{"formula": "IrAlSi6", "sg": "R-3m", "xc": "DFT-r2SCAN", "energy of formation [eV per atom]": -0.22}